First-principles data

hydrogenated amorphous SiCN with 39 atomic percent hydrogen (simulated as Si36N22C28H54), reaction Si-N + NH3 → Si-NH2 + H-N of one molecule with one Si-N bond, at one 1.79 Å bond selected for low product energy, attacked Si coordinated by 4 N, leaving N by 3 Si, Si–N–Si angles of 112° and 127° to the breaking bond | rev-vdW-DF2 on r²SCAN+rVV10 geometries (remark: the same calculation in r2SCAN+rVV10 missed its lab check on reaction energies; the glass is a bond-switching model) | reaction energy ΔE referenced to the isolated molecule and the bare glass, negative if favorable: -0.92 eV
clean (100) surface of TiN, reaction C4H12NSi* + H2 → C4H13NSi + H* at a full inhibitor layer of bis(dimethylamino)dimethylsilane (bound by SiMe2(NMe2)2 → SiC4H12N* + C2H6N*; 1.1 per nm²), surface cell area 1.78 nm² | rev-vdW-DF2//r²SCAN+rVV10 (remark: r2SCAN+rVV10 missed its lab check on layers' densities and losses; other bonds change too) | overall energy change of reaction from isolated reactants to isolated products: 1.86 eV
loss of CH3* from Pt(CH3)* to leave Pt* on the Si-terminated (011) facet of PtSi (axes chosen so that b < a < c) | rev-vdW-DF2 (remark: this method puts whole depositions too far uphill) | energy of reaction with all species adsorbed separately: -0.53 eV
otherwise H-covered Si(001)-2×1 at ε∥ = +3.0%, reaction Cl* + H* → HCl(g) (recombinative desorption; both atoms leave one Si atom) with both atoms from the first of two neighbouring top atoms that aren't dimerised (SiH-Cl and SiH-H), 2.51 nm² supercell | HSE06-D3(BJ)//r²SCAN+rVV10 (remark: not checked against measurements) | reaction energy to the separated products: 2.54 eV | pre-desorption reaction energy (to adsorbed products): 2.21 eV | desorption energy of the gaseous product: 0.33 eV
amorphous SiO2 surface with an OH density of 4.1 nm⁻², reaction O-H* + O-Mo(NtBu)2(NMe2)* → (O)2Mo(NtBu)2* + HNMe2 (later ligand exchange; following O-H* + Mo(NtBu)2(NMe2)2 → O-Mo(NtBu)2(NMe2)* + HNMe2; the grafted Mo is bonded to one O of the surface), 1.45 nm² supercell | rev-vdW-DF2//r²SCAN+rVV10 (remark: not checked against measurements; may be largely strain; one patch of a glass that a learned potential made) | reaction energy to the separated products: 0.70 eV | pre-desorption reaction energy (to adsorbed products): 0.04 eV | desorption energy of the gaseous product: 0.65 eV
SiClI3(a) → SiClI2(a) + I(a) on the Si-terminated (111) face of TiSi2, Strukturbericht C54 | optB88-vdW//rev-vdW-DF2 (remark: not checked against measurements) | energy of reaction with all species adsorbed separately: -1.16 eV
surface reaction SiCl3I* → SiCl2I* + Cl* on the Ni-terminated δ-Ni2Si(100) surface (axes b < a < c) | optB88-vdW//rev-vdW-DF2 (remark: not checked against measurements; a bond is so stretched that an adsorbate may be little more than its pieces) | energy of reaction with all species adsorbed separately: -1.39 eV
dissociation of adsorbed AlBr3 into adsorbed AlBr2 and Br on the Al/Sc-terminated Al3Sc(111) surface | optB88-vdW//rev-vdW-DF2 (remark: this method puts whole depositions too far uphill) | energy of reaction with all species adsorbed separately: -0.19 eV
the reaction CCHCC* → CHC* + C2* on Al/Ir-terminated IrAl(110) | rev-vdW-DF2 (remark: not checked against measurements) | energy of reaction with all species adsorbed separately: -0.16 eV
clean Si(001)-2×1, reaction BH3(g) → BH2* + H* (dissociative adsorption; BH2 goes to the C atom and H to the Si atom) at the two atoms of one dimer (bare Si and bare C), 2.36 nm² cell | RPBE//r²SCAN+rVV10 (remark: not checked against measurements) | reaction energy ΔE, separated reactants → product: -2.06 eV
Si36F8O68 model of FSG (SiOF) containing 7 atom % F, reaction Si-F + NH3 → Si-NH2 + HF of one molecule with one Si-F bond, minimum over the sampled bonds of this type | r²SCAN+rVV10 (remark: this method missed its lab check on reaction energies; the glass is a bond-switching model) | net reaction energy (zero at infinitely separated molecule and glass, byproduct evolved as free gas, exothermic negative): 0.70 eV
the reaction AlH3* + CuCl* → AlH3Cl* + Cu* on Cu(111) | RPBE//rev-vdW-DF2 (remark: this method puts whole depositions too far uphill) | energy of reaction with all species adsorbed separately: -0.57 eV